Simulation summary

Ag<sub>2</sub>CeLaO<sub>2</sub>Se<sub>2</sub> (space group #99)
functional: r²SCAN
volume: 20 A^3/atom